{"compound": "rhombohedral CoNiRu2", "space_group": "R-3m", "method": "PBEsol+DMFT", "largest lasting moment of a d shell in the paramagnet [μB]": 0.504, "largest instantaneous moment of a d shell [μB]": 1.602, "mass enhancement of the quasiparticles": 1.585}
{"compound": "RhSbS3", "space_group": "P21/m", "method": "PBEsol+DMFT", "largest lasting moment of a d shell in the paramagnet [μB]": 0.039, "largest instantaneous moment of a d shell [μB]": 1.178}
{"compound": "tetragonal Co8Ge", "space_group": "I4/mmm", "system": "neutral cobalt vacancy (next to 11 Co and 1 Ge), supercell size: 27 atoms", "method": "PBEsol+DMFT", "largest lasting moment of a d shell in the paramagnet [μB]": 0.900, "largest instantaneous moment of a d shell [μB]": 1.653}
{"compound": "cubic Nb3Rh", "space_group": "Pm-3n", "method": "PBEsol+DMFT", "largest lasting moment of a d shell in the paramagnet [μB]": 0.089, "largest instantaneous moment of a d shell [μB]": 1.732}
{"compound": "tetragonal Ni2Si2Zr", "space_group": "I4/mmm", "method": "PBEsol+DMFT", "largest lasting moment of a d shell in the paramagnet [μB]": 0.053, "largest instantaneous moment of a d shell [μB]": 0.966}
{"compound": "2H-barium nickelate", "space_group": "P63/mmc", "system": "calcium on the barium site, site fraction 1/6", "method": "PBEsol+DMFT", "largest lasting moment of a d shell in the paramagnet [μB]": 0.000, "largest instantaneous moment of a d shell [μB]": 1.177}
{"compound": "(10-10) hexagonal Ga3Hf3NiRh2 surface", "space_group": "P-62m", "system": "thickness t = 6.1 Å", "method": "PBEsol+DMFT", "largest lasting moment of a d shell in the paramagnet [μB]": 0.074, "largest instantaneous moment of a d shell [μB]": 1.220, "mass enhancement of the quasiparticles": 1.040}
{"compound": "(010) monoclinic In2MnS6Zr2 surface", "space_group": "C2/m", "system": "thickness t = 16.3 Å", "method": "PBEsol+DMFT", "remark": "not the ground state", "largest lasting moment of a d shell in the paramagnet [μB]": 4.743, "largest instantaneous moment of a d shell [μB]": 4.771}